Simulation summary

* La4Ti5Si4O22 (C2/m), (010) surface, ending in half a plane of Ti2O12 over La4Ti3Si4O10: r2SCAN+U surface relaxation Δz of the outer Ti atoms (relative to the slab center, outward positive) -0.16 Å
* orthorhombic FTl (Pbcm), (201) slab, Tl termination above F, Tl and F: r2SCAN+rVV10 surface relaxation Δz of the outer Tl atoms (relative to the slab center, outward positive) -0.10 Å